Simulation summary

We ran r²SCAN on HSE06 geometries on Cr substituting for La (Cr(La)) in hexagonal La₂O₃ [P-3m1, No. 164] (charge +1, spin 1, about C3v symmetry, nucleus: O with 1 Cr at 1.77 Å and 3 La at 2.62 to 2.69 Å, 1.77 Å from the atom with the most spin, mean of 3 alike) and found that its e²qQ/h for ¹⁷O is -2.34 MHz and its spin density integrated over the atom's Voronoi cell is 0.021 electrons.

When an Al–Ti defect pair (Al(Si)–Ti(Hf)) in zircon-type HfSiO₄ (charge 0, spin 1/2, about Cs symmetry, nucleus: O with 1 Si at 1.63 Å and 2 Hf at 2.11 to 2.29 Å, 2.85 Å from the atom with the most spin, mean of 2 alike) is calculated with PBEsol on HSE06 geometries (remark: the sign means little, as η is near 1), the e²qQ/h for ¹⁷O is 2.34 MHz.

When Rh substituting for Al (Rh(Al)) in alpha-Al₂O₃ (charge +2, spin 1, about C1 symmetry, nucleus: O with 1 Rh at 1.84 Å and 3 Al at 1.93 to 2.11 Å, 1.84 Å from the atom with the most spin) is calculated with r²SCAN on HSE06 geometries, the e²qQ/h for ¹⁷O is -3.26 MHz and the spin density integrated over the atom's Voronoi cell is 0.293 electrons.

When a Hf–Cu defect pair (Hf(Si)–Cuᵢ) in α-quartz SiO₂ [P3₂21, No. 154] (charge 0, spin 1/2, about C1 symmetry, nucleus: O with 1 Si at 1.59 Å and 1 Hf at 1.93 Å, 4.04 Å from the atom with the most spin) is calculated with r²SCAN on HSE06 geometries (remark: this charge is never the stable one), the e²qQ/h for ¹⁷O is -2.61 MHz and the spin density integrated over the atom's Voronoi cell is 0.008 electrons.

We ran r²SCAN on HSE06 geometries on Nb on Hf's site next to Y on Hf's site in monoclinic HfO2 [P21/c] (charge +1, spin 1/2, about C1 symmetry, nucleus: O with 1 Nb at 1.88 Å, 1 Hf at 2.20 Å and 1 Y at 2.23 Å, 2.88 Å from the atom with the most spin) and found that its e²qQ/h for ¹⁷O is -0.65 MHz and its spin density integrated over the atom's Voronoi cell is 0.026 electrons.

We ran HSE06 on a F–N defect pair (F(O)–N(O)) in ZrSiO₄ [I4₁/amd, No. 141] (charge -1, spin 1/2, about Cs symmetry, nucleus: O with 1 Si at 1.61 Å and 2 Zr at 2.19 to 2.21 Å, 2.21 Å from the atom with the most spin, mean of 2 alike) (remark: this charge is never the stable one; the sign means little, as η is near 1) and found that its e²qQ/h for ¹⁷O is -2.74 MHz and its EFG asymmetry (Vxx − Vyy)/Vzz is 0.93.

When a Ge–N defect pair (Ge(Y)–N(O)) in bixbyite Y₂O₃ (charge +3, spin 1/2, on the Y site with 6 O at a mean 2.28 Å, about C1 symmetry, nucleus: O with 1 Ge at 1.93 Å and 3 Y at 2.35 to 2.40 Å, 2.93 Å from the atom with the most spin) is calculated with r²SCAN on HSE06 geometries, the e²qQ/h for ¹⁷O is -4.68 MHz and the spin density integrated over the atom's Voronoi cell is 0.015 electrons.

When a Ge–Zn defect pair (Ge(Ga)–Zn(Ga)) in β-Ga₂O₃ [C2/m, No. 12] (charge +1, spin 1/2, on the Ga site with 4 O at a mean 1.84 Å and the Ga site with 4 O at a mean 1.84 Å, about C1 symmetry, nucleus: O with 3 Ga at 1.87 to 2.02 Å, 2.41 Å from the atom with the most spin) is calculated with r²SCAN on HSE06 geometries, the e²qQ/h for ¹⁷O is 1.12 MHz and the spin density integrated over the atom's Voronoi cell is 0.246 electrons.

When a Mg–Nb defect pair (Mg(Zr)–Nb(Zr)) in monoclinic ZrO₂ [P2₁/c, No. 14] (charge -2, spin 1/2, about C1 symmetry, nucleus: O with 3 Zr at 2.13 to 2.27 Å and 1 Nb at 2.19 Å, 2.19 Å from the atom with the most spin) is calculated with HSE06 (remark: the sign means little, as η is near 1), the e²qQ/h for ¹⁷O is 1.04 MHz and the EFG asymmetry (Vxx − Vyy)/Vzz is 0.94.

We ran r²SCAN on HSE06 geometries on a Ti–vacancy defect pair (Ti(Mg)–v(Mg)) in periclase (MgO) (charge -1, spin 1/2, about Cs symmetry, nucleus: O with 1 Ti at 2.00 Å and 4 Mg at 2.00 to 2.11 Å, 2.0 Å from the atom with the most spin) and found that its e²qQ/h for ¹⁷O is 1.19 MHz and its spin density integrated over the atom's Voronoi cell is 0.020 electrons.

We ran r²SCAN on HSE06 geometries on Mn substituting for Sn (Mn(Sn)) in rutile SnO₂ (charge 0, spin 3/2, about D2h symmetry, nucleus: O with 1 Mn at 1.96 Å and 2 Sn at 2.09 Å, 1.96 Å from the atom with the most spin, mean of 2 alike) and found that its e²qQ/h for ¹⁷O is 7.04 MHz and its spin density integrated over the atom's Voronoi cell is 0.004 electrons.